{"compound": "bare, unpassivated (0001) surface of the α polymorph of Al₂O₃", "system": "surface O atom (bonded to 3 Al, and to Al of the adsorbate; 0.1 Å below the adsorbate-free surface's top heavy atom; one of 3 alike) beside intact adsorbed Al(NMe2)3, coverage 0.73 × 10¹⁴ cm⁻²", "method": "r²SCAN+rVV10", "remark": "partly dissociated, with a bond stretched by over 18%", "shortest O-Al bond distance [Å]": 1.80, "longest O–Al bond length [Å]": 2.00, "surface–adsorbate O–Al bond length [Å]": 1.97}